Task: estimate the rev-vdW-DF2 result for CCO on Pt(111).
Answer: smallest bond length between C of the adsorbate and Pt of the surface 2.03 Å, d(C–C) in the adsorbate 1.35 Å and internal C-O bond length of the adsorbate 1.16 Å